DFT results

bare RuAl(110), surface Ru atom (bonded to 6 Al and 4 Ru, and to N of the adsorbate; 0.2 Å above the adsorbate-free surface's top heavy atom; one of 2 alike) beside intact adsorbed SiH(NMe2)3, coverage 1.00 per nm² by RPBE ΔSCF on r²SCAN+rVV10 geometries (remark: its lab check passed, but had no case like this; at best metastable, as a reacted form is lower) -> Ru 3d5/2 relative binding energy (substrate line set to zero) 0.14 eV